1. Al7InN8 [Cm], vanadium substitutional on Al, an ordered alloy, on the 4b site with 4 N neighbours at a mean 1.90 Å: DFT (r2SCAN) dNN(V–N) at q = -1 2.06 Å, off-center displacement of V (charge state -1) 0.13 Å